DFT (r2SCAN) gives tetragonal Ba2Mg4Ge3Bi in P-4m2 a shortest Mg–Ge bond length of 2.63 Å, a shortest Mg–Bi bond length of 2.89 Å and a shortest Ba–Mg bond length of 3.65 Å.
r2SCAN+rVV10 gives Cs2BaSrBr6 in P21/c a V/N of 41.9 Å³ per atom.
DFT (r2SCAN) predicts that orthorhombic HfTiCu2 in Pmmn has a calculated band gap in the presence of spin-orbit coupling of 0.00 eV.
r2SCAN+U predicts that cubic Fr2KMoF6 in Fm-3m has a size of the spin moment per molybdenum atom with spin-orbit interaction included of 1.75 Bohr magnetons and a total ms (with SOC) of 3.00 μB per formula unit.
DFT (r2SCAN) gives SrCu2ZnGa in Imm2 a strontium electric field gradient (Vzz) of -0.70 ×10²¹ V/m², an EFG asymmetry parameter η at the Sr site of 0.65, a magnitude of CQ(Sr) of 5.13 MHz, a maximum strontium nuclear quadrupole resonance (NQR) frequency of 0.826 MHz, a zinc electric field gradient (Vzz) of 2.78 ×10²¹ V/m² and an EFG asymmetry parameter η at the Zn site of 0.11.
r2SCAN+rVV10 gives monoclinic Rb2PmUTe4 in P2/m a b-axis hole effective mass of 1.5 m_e and a m* of holes at 4° from the a-axis of 8.9 m_e.
r2SCAN+rVV10 predicts that Sr2MgIr in R3m has an iridium 5d occupation number per atom of 8.9 and a barycentre of the filled part of the Ir 5d band referenced to the Fermi energy of -1.83 eV.
r2SCAN+rVV10 gives triclinic C17H18O in P-1 a me* (5° from [01−1]) of 3.6 m_e, an effective mass of conduction electrons along a direction inclined 13° to the reciprocal lattice vector a* of 9.0 m_e and a me* (14° from [1−1−1]) of 16 m_e.